{"compound": "HgCdAs2P2", "space_group": "Pc", "method": "r²SCAN+rVV10", "net magnetization [μ_B/atom]": 0.00}
{"compound": "ZrRhAs", "space_group": "F-43m", "method": "HSE06 hybrid DFT", "calculated smallest direct gap [eV]": 1.98}
{"compound": "Fe5Co4Al", "space_group": "R3m, No. 160", "method": "r2SCAN meta-GGA", "net magnetization [μ_B/atom]": 1.97}
{"compound": "SrPd2Ge", "space_group": "R-3m", "method": "r2SCAN meta-GGA", "line resistivity at 8 nm linewidth and 300 K (square cross-section, r2SCAN) [micro-ohm cm]": 16.1}
{"compound": "MgPdPtSb", "space_group": "F-43m, No. 216", "method": "r²SCAN+rVV10", "enthalpy of formation [eV per atom]": -0.56}
{"compound": "LiPdSn", "space_group": "P63/mmc", "method": "r2SCAN meta-GGA", "crystallographic density D_x [g/cm3]": 7.43, "cohesive energy (E_coh) [eV per atom]": 3.55, "DOS(E_F) [per eV per atom]": 0.302}
{"compound": "Na16Ga4GeTe12", "space_group": "I23, No. 197", "method": "r2SCAN meta-GGA", "net magnetization [μ_B/atom]": 0.00}
{"compound": "Nb2O3F3", "space_group": "R-3m", "method": "r²SCAN+rVV10, from the Fermi surface", "average plasma frequency [eV]": 3.45}
{"compound": "NbTeS4", "space_group": "P21/c, No. 14", "method": "r2SCAN meta-GGA", "width of the photon-energy interval showing hyperbolic behaviour [eV]": 1.82, "CIELAB chroma C*_ab": 35, "L*": 62, "CIELAB red–green component": 19, "CIE 1976 colour parameter b*": 29, "minimum plasma energy over polarizations [eV]": 0.27}
{"compound": "MgPdCu2H4", "space_group": "I-42m, No. 121", "method": "HSE06 hybrid DFT", "enthalpy of formation [eV per atom]": -0.15}
{"compound": "Mg(BF4)2", "space_group": "P-3m1", "method": "r2SCAN meta-GGA", "enthalpy of formation [eV per atom]": -3.29}
{"compound": "thallium hexafluoroaluminate", "space_group": "R-3, No. 148", "method": "r2SCAN meta-GGA", "atomic volume [Å³/atom]": 17.2}
{"compound": "V8O", "space_group": "P42/mnm, No. 136", "method": "phonons alone in r²SCAN, at 300 K", "conduction-electron mean free path at 300 K calculated with r2SCAN plus any correction for spin-orbit interaction [nm]": 3.0, "resistivity due to electron-phonon scattering at 300 K [micro-ohm cm]": 40.33}
{"compound": "Al2WSiON4", "space_group": "P3m1, No. 156", "method": "r²SCAN+rVV10", "κ_L along a at 300 K (BTE, r2SCAN) [W/(m·K)]": 72.01, "phonon thermal conductivity along b at 300 K from r²SCAN Boltzmann transport calculations [W/(m·K)]": 72.01, "c-axis κ_lat at 300 K from first-principles Boltzmann transport (r²SCAN) [W/(m·K)]": 3.93, "r2SCAN BTE mean free path Λ_50 at 50% thermal conductivity accumulation at 300 K [nm]": 48.4, "average LTC at 300 K excluding isotope scattering, from r2SCAN Boltzmann transport calculations [W/(m·K)]": 50.12, "Γ_4ph/Γ_total of heat-carrying phonons at 300 K (r2SCAN, BTE) [%]": 4.4}
{"compound": "cubic lithium sulphide", "system": "temperature: 300, grain: 20", "method": "HSE06 hybrid DFT", "lattice thermal conductivity along the most conductive direction at 300 K from the Boltzmann transport equation with HSE06 [W/(m·K)]": 13.09, "average isotopically pure lattice thermal conductivity at 300 K (BTE, HSE06) [W/(m·K)]": 13.64, "fraction of the scattering of heat-carrying phonons arising from four-phonon (4ph) processes in an HSE06 Boltzmann transport calculation at 300 K [%]": 9.7, "HSE06 BTE mean free path Λ_50 at 50% thermal conductivity accumulation at 300 K [nm]": 15.8, "κ_L along a at 300 K (HSE06, BTE) [W/(m·K)]": 13.09, "b-axis lattice thermal conductivity at 300 K (HSE06, phonon BTE) [W/(m·K)]": 13.09}
{"compound": "Sc2Ni2SnTe", "space_group": "P-4m2, No. 115", "method": "HSE06 hybrid DFT", "net magnetization [μ_B/atom]": 0.00}